First-principles data

monoclinic Sc2SbFeO6 (space group Cm)
functional: B3LYP
magnetic moment per atom: 0.50 μB/atom